Simulation summary

- vanadium monoselenide (Cmcm), pressurized to 8 GPa: LDA largest single-site spin moment (m_max) 2.232 μ_B
- chromium titanium hafnium nitride (CrTiHfN3) (I4mm), under +6.75% shear between [110] and [001]: r²SCAN theoretical VBM–CBM gap 0.0 eV
- tungsten molybdenum silicide (W2MoSi6) (C222), pressurized to 10 GPa: LDA theoretical VBM–CBM gap 0.0 eV
- barium copper sulfur fluoride (P4/nmm), in the unit cell of BaCuSeF: PBE0 theoretical VBM–CBM gap 3.4 eV; vs expt.: BaCuSF (P4/nmm): band gap = 3.2 eV (298 K, bulk sample, undoped)
- molybdenum disulfide, two-dimensional crystal, uniaxial strain of +3% parallel to the shortest primitive vector, no Poisson relaxation: PET-OMAD-S (machine-learned potential) lowest optical-branch frequency at the BZ center (negative for an imaginary mode) 259.3 cm-1
- Mg2CdO3 (Immm), +3% biaxial strain in the (001) plane: HSE06@PBE theoretical smallest valence-to-conduction band gap at the same k-point 3.815 eV
- La2BiAlO6 (C2/m): r²SCAN+rVV10 theoretical smallest valence-to-conduction band gap at the same k-point 3.337 eV
- tantalum ruthenium boride (Ta3Ru5B2) (P4/mbm): r²SCAN D(E) averaged from about 0.4 eV below to about 0.4 eV above E_F 0.203 states/eV per atom